Computed values

the gas-phase oxidative addition Ni(PF3)3 + SiH4 → NiH(SiH3)(PF3)3 by ωB97M-V//ωB97X-D3(BJ) (remark: this method missed its lab check on transition metals' reaction enthalpies; a species has a lower, rearranged form; a species is a high-lying triplet, not what would really form) → molar reaction enthalpy ΔrH at T = 298 K 175.7 kJ mol⁻¹, ΔGr at 1 bar and 100 °C 221.4 kJ mol⁻¹, ΔGr at 1 bar and 200 °C 233.8 kJ mol⁻¹, ΔGr at 1 bar and 300 °C 246.0 kJ mol⁻¹, ΔGr at 1 bar and 400 °C 258.0 kJ mol⁻¹
gas-phase reaction Ir(EtCp)(chd) → Ir(chd) + EtCp, chd: 1,3-cyclohexadiene by PBE0-D3(BJ) (remark: not checked against measurements) → enthalpy change for the reaction at 298 K 517.6 kJ mol⁻¹, reaction entropy at 298 K and 1 bar 221 J/(mol K)
gas-phase reaction Ge(OEt)4 + NH3 → Ge(NH2)(OEt)3 + EtOH by ωB97M-V//PBE0-D3(BJ) (remark: not checked against measurements) → ΔH(298 K) of reaction 27.2 kJ mol⁻¹, Gibbs free energy of reaction at 298 K and 1 bar 16 kJ mol⁻¹, Gibbs free energy of reaction at 500 K and 1 bar 7 kJ mol⁻¹, Gibbs free energy of reaction at 700 K and 1 bar -4 kJ mol⁻¹
the gas-phase oxidative addition Rh(Me-amd)(CO)2 + H2 → RhH2(Me-amd)(CO)2, Me-amd: N,N'-dimethylacetamidinate by PBE0-D3(BJ)//ωB97X-D3(BJ) (remark: the same calculation in ωB97M-V missed its lab check on transition metals' reaction enthalpies) → molar reaction enthalpy ΔrH at T = 298 K 35.1 kJ mol⁻¹
homogeneous gas reaction in which BBr₃ and BH₃ swap ligands to yield BHBr₂ and BH₂Br by ωB97M-V//ωB97X-D3(BJ) (remark: not checked against measurements) → molar reaction enthalpy ΔrH at T = 298 K -26.4 kJ mol⁻¹, ΔGr at 1 bar and 100 °C -35.6 kJ mol⁻¹, ΔGr at 1 bar and 200 °C -38.0 kJ mol⁻¹, ΔGr at 1 bar and 300 °C -40.3 kJ mol⁻¹, ΔGr at 1 bar and 400 °C -42.5 kJ mol⁻¹
gas-phase reaction Ta(CH3O)5 → TaO(CH3O)4 + CH3 by RPBE//PBE0-D3(BJ) (remark: not checked against measurements) → enthalpy change for the reaction at 298 K 306.5 kJ mol⁻¹
gas-phase reaction TiBr4 + SiH4 → TiHBr3 + SiH3Br by PBE0-D3(BJ) (remark: not checked against measurements) → ΔH(298 K) of reaction 96.1 kJ mol⁻¹, reaction entropy at 298 K and 1 bar 36 J/(mol K)
gas-phase reaction Si(OCH3)3(CH2CH2CH3) + cyclo[NHSiH2NHSiH2] → Si(OCH3)2(CH2CH2CH3)(cyclo[NSiH2NHSiH2]) + CH3OH, second reactant: a molecular model of a silazane ring of two Si; surface modeled: silicon nitride by r2SCAN-D4//ωB97X-D3(BJ) (remark: not checked against measurements; a structure keeps a stray imaginary mode) → molar reaction enthalpy ΔrH at T = 298 K 16.4 kJ mol⁻¹
the gas-phase ligand exchange Cu(Me-amd) + AlCl3 → CuCl + Al(Me-amd)Cl2, Me-amd: N,N'-dimethylacetamidinate by CCSD(T)//ωB97X-D3(BJ) (remark: not checked against measurements) → molar reaction enthalpy ΔrH at T = 298 K -128.9 kJ mol⁻¹
gas-phase reaction BH2OC(CH3)(CHC(CH3)(O)) → BHOC(CH3)(CHC(CH3)(O)) + H by r2SCAN+rVV10//PBE0-D3(BJ) (remark: not checked against measurements) → enthalpy change for the reaction at 298 K 233.9 kJ mol⁻¹
gas-phase silyl group transfer between HfCl₄ and SiH₄ producing Hf(SiH₃)Cl₃ and HCl by PBE0-D3(BJ)//ωB97X-D3(BJ) (remark: not checked against measurements) → molar reaction enthalpy ΔrH at T = 298 K 190.7 kJ mol⁻¹
GeH₄ + HI → GeH₃I + H₂ (gas-phase protonolysis) by CCSD(T)//ωB97X-D3(BJ) → molar reaction enthalpy ΔrH at T = 298 K -61.0 kJ mol⁻¹